DFT results

Formula & Functional & d(Si–I) at the transition state for the bond being cleaved [angstrom] & ν$_{imag}$ of the transition state (magnitude, slab frozen) [1/cm] & Bader charge on the adsorbate in the transition state (net) [e] & ΔZPE‡ (forward) [eV] \\
\hline
the reaction SiI3CH2CHCH2* → SiI2CH2CHCH2* + I* on Ni/Si-terminated NiSi(111) & rev-vdW-DF2 & 2.77 & 56 & -1.28 & -0.03 \\